Simulation summary

## first transition state in the aqueous cleavage of the In-N bond of In(NH2)2(NH3)-NHIn(NH2)2(NH3) (a cluster model of InN) by H2O2 (keeping its O-O bond), 3 further explicit waters, etchant at 1 mol/L, a path on which the metal first binds the new group; at this point: In-O forms
ωB97M-V/SMD//B3LYP-D4 results
Wiberg bond index (WBI) for the In-N bond to the departing group: 0.48
charge of the central In in Knizia's intrinsic atomic orbital scheme: 1.46 e
IAO atomic charge on the departing N atom: -1.00 e
Wiberg bond index of the forming In–O bond: 0.13

## first TS of the aqueous InCl₂(H₂O)-NHIn(OH)₂(H₂O) + HF reaction (In-N bond breaking, cluster model of InN), 3 further explicit waters, etchant at 1 mol/L, a path on which the metal first binds the new group; at this point: In-F forms
ωB97M-V/SMD//B3LYP-D4 results
Wiberg bond index (WBI) for the In-N bond to the departing group: 0.44
charge of the central In in Knizia's intrinsic atomic orbital scheme: 1.29 e
IAO atomic charge on the departing N atom: -0.99 e
Wiberg bond index of the forming In–F bond: 0.12